Q: What does HISS give for interstitial O near the interface of amorphous Al2O3 on amorphous SiO2 (3.4 Å into the amorphous Al2O3 from interface 1, bonded to 1 O + 1 Si at charge +1, bonded to 2 Si at charge -2) (remark: one site in one model; shallow levels aren't counted; includes a wider rearrangement of the stack; the defect moves or rebonds away from this site; its depth differs with its charge)?
A: The stable charge state at the a-Al₂O₃ VBM is 1 e and the equilibrium charge state at E_F = E_C in a-Al₂O₃ is -2 e.